Simulation summary

Q: What does r²SCAN give for N on O's site in amorphous InGaZnO4 (charge -1, as a nitride ion, with N bonded to Ga at 1.90 Å, Zn at 1.91 Å, Ga at 2.02 Å, In at 2.10 Å) (remark: a learned potential made the glass)?
A: The highest harmonic LVM wavenumber of the defect in a rigid host is 690 cm⁻¹ and the Bader charge on that N atom is -1.57 e.